Computed values

According to DFT-HSE06, an Au_{Ge} center in argutite (germanium dioxide) (most favourable atomic arrangement for each defect charge) (remark: the supercell may bias an open shell's anisotropy; not checked against measurements) has a rate of change of formation energy with (001) in-plane biaxial tensile strain at charge 0 of -202 meV/% and a dE_f/dε (uniaxial stress ∥ [100], tensile ε > 0, q = 0) of -55 meV/%.
At the DFT-HSE06 level, a La_{Zr}-Nb_{Zr} pair in monoclinic zirconia (most favourable atomic arrangement for each defect charge) (remark: the pair may not be bound; the supercell may bias an open shell's anisotropy; not checked against measurements) shows a strain derivative of the defect formation energy, dE_f/dε, for biaxial tension in the (001) plane, q = -2, EF at the VBM of -332 meV/% and a formation energy strain slope, uniaxial tension ∥ [100], q = -2, EF − E_VBM = 0 of -153 meV/%.
According to DFT-HSE06, a C_{O}-Ca_{Hf} pair in monoclinic hafnium oxide (P21/c) (most favourable atomic arrangement for each defect charge) (remark: the pair may not be bound; the supercell may bias an open shell's anisotropy; not checked against measurements) has a strain derivative of the defect formation energy, dE_f/dε, for biaxial tension in the (001) plane, q = -3, EF at the VBM of -370 meV/% and a formation energy strain slope, uniaxial tension ∥ [100], q = -3, EF − E_VBM = 0 of -194 meV/%.
According to DFT-HSE06, F on O's site next to Ti on Mg's site in MgO (Fm-3m) (in its lowest form at each charge) (remark: the supercell may bias an open shell's anisotropy; not checked against measurements) has a (dE_f/dε_∥)_min over orientations, (001) biaxial strain, tension positive, q = 0 of -156 meV/%, a largest (most positive or least negative) strain derivative of the formation energy among defect orientations, (001) biaxial tension, q = 0 of -98 meV/%, a dE_f/dε for uniaxial stress ∥ [110] (ε > 0 in tension, q = 0, min. over orientations) of -85 meV/% and a rate of change of the formation energy with uniaxial-stress tensile strain along [110], q = 0, highest value over orientations of -20 meV/%.
At the DD-r²SCAN level, Ga on Si's site next to N on O's site in alpha-quartz SiO2 (P3221) (in its lowest form at each charge) (remark: the supercell may bias an open shell's anisotropy; not checked against measurements) shows a rate of change of formation energy with (001) in-plane biaxial tensile strain at charge 0 of -69 meV/%, a dE_f/dε for uniaxial stress ∥ [100] (ε > 0 in tension, q = 0, min. over orientations) of -58 meV/% and a rate of change of the formation energy with uniaxial-stress tensile strain along [100], q = 0, highest value over orientations of 6 meV/%.
At the DD-r²SCAN level, a N_{O}-Y_{Hf} pair in ordered Hf0.5Zr0.5O2 (Pc) (ordered alloy, ground-state structure in each charge state) (remark: the supercell may bias an open shell's anisotropy; not checked against measurements) shows a strain derivative of the defect formation energy, dE_f/dε, for biaxial tension in the (001) plane, q = +3, EF at the VBM of -273 meV/% and a formation energy strain slope, uniaxial tension ∥ [100], q = +3, EF − E_VBM = 0 of -132 meV/%.
At the DFT-r2SCAN level, a Mg_{Al}-Zn_{Al} pair in sapphire (alumina) (most favourable atomic arrangement for each defect charge) (remark: the supercell may bias an open shell's anisotropy; not checked against measurements) shows a rate of change of formation energy with (001) in-plane biaxial tensile strain at charge 0 of -199 meV/%, a dE_f/dε for uniaxial stress ∥ [100] (ε > 0 in tension, q = 0, min. over orientations) of -80 meV/% and a rate of change of the formation energy with uniaxial-stress tensile strain along [100], q = 0, highest value over orientations of -60 meV/%.
At the DFT-r2SCAN level, a Fe_{Ga}-Li_{Ga} pair in β-gallium oxide (most favourable atomic arrangement for each defect charge) (remark: the supercell may bias an open shell's anisotropy; not checked against measurements) shows a strain derivative of the defect formation energy, dE_f/dε, for biaxial tension in the (001) plane, q = -1, EF at the VBM of 15 meV/% and a formation energy strain slope, uniaxial tension ∥ [100], q = -1, EF − E_VBM = 0 of -11 meV/%.
At the DFT-HSE06 level, a Fe_{Sn} center in rutile tin dioxide (most favourable atomic arrangement for each defect charge) (remark: the supercell may bias an open shell's anisotropy; not checked against measurements) shows a strain derivative of the defect formation energy, dE_f/dε, for biaxial tension in the (001) plane, q = +1, EF at the VBM of 126 meV/% and a formation energy strain slope, uniaxial tension ∥ [100], q = +1, EF − E_VBM = 0 of 26 meV/%.
At the DFT-HSE06 level, a Ti_{Hf}-H_{i} pair in hafnon (hafnium silicate) (most favourable atomic arrangement for each defect charge) (remark: the supercell may bias an open shell's anisotropy; not checked against measurements) shows a rate of change of formation energy with (001) in-plane biaxial tensile strain at charge 0 of -13 meV/%, a dE_f/dε for uniaxial stress ∥ [100] (ε > 0 in tension, q = 0, min. over orientations) of -31 meV/% and a rate of change of the formation energy with uniaxial-stress tensile strain along [100], q = 0, highest value over orientations of 18 meV/%.
According to DFT-HSE06, a B_{Si}-C_{N} pair in sinoite (disilicon dinitride oxide) (most favourable atomic arrangement for each defect charge) (remark: the supercell may bias an open shell's anisotropy; not checked against measurements) has a strain derivative of the defect formation energy, dE_f/dε, for biaxial tension in the (001) plane, q = -1, EF at the VBM of 53 meV/% and a formation energy strain slope, uniaxial tension ∥ [100], q = -1, EF − E_VBM = 0 of 19 meV/%.
At the DD-r²SCAN level, Hf on Al's site next to Sr on La's site in rhombohedral LaAlO3 (R-3c) (in its lowest form at each charge) (remark: rough, as the host's stress is far from linear; the supercell may bias an open shell's anisotropy; not checked against measurements) shows a strain derivative of the defect formation energy, dE_f/dε, for biaxial tension in the (001) plane, q = +2, EF at the VBM of -388 meV/%, a minimum ∂E_form/∂ε over orientations, uniaxial tension along [100] with lateral relaxation, charge state +2, Fermi level at Ev of -141 meV/% and a maximum strain derivative of the defect formation energy over orientations, uniaxial tension along [100], charge state +2, Fermi level at the VBM of -65 meV/%.